B2IrPdSc (space group I-4m2, No. 119) | r2SCAN | atomic volume: 12.2 Å^3/atom
CdHg2Te4Zn (space group I-4, No. 82) | sX-LDA | atomic volume: 32.6 Å^3/atom
Hg3MgSe2Te2 (space group Cmm2, No. 35) | TASK | reciprocal of the direction-averaged inverse hole effective mass: 0.216 m₀
Bi2Cr2Ra (space group I4/mmm, No. 139), at 1 GPa | r2SCAN | electronic DOS in a window of about ±0.2 eV centered on the Fermi energy: 0.482 states/eV per atom | largest atomic spin magnetic moment: 3.969 Bohr magnetons
CdSiF6 (space group R-3) | PBEsol | stiffness matrix element C33: 66.29 GPa | stiffness matrix element C44: 36.89 GPa | VRH Poisson's ratio: 0.167 | longitudinal wave speed c_L in a polycrystal: 3.594 km s⁻¹ | transverse elastic wave velocity in the polycrystal: 2.273 km s⁻¹ | elastic Debye temperature θ_D: 320.6 K
H6LiMnNa2 (space group P-3m1, No. 164) | r²SCAN+rVV10 | effective mass of electrons: 1.26 m₀
Co4Fe3Ni5 (space group P4/mmm, No. 123) | EAM (force field) | K_0: 160 GPa
AuCl4Rb (space group P21/c, No. 14) | PET-OMAD-S+D3(BJ) (machine-learned potential) | G_VRH: 5.53 GPa | Hill Young's modulus E_H: 14.71 GPa | VRH Poisson's ratio: 0.329 | longitudinal wave speed c_L in a polycrystal: 2.235 km s⁻¹ | transverse elastic wave velocity in the polycrystal: 1.127 km s⁻¹ | elastic Debye temperature θ_D: 125.5 K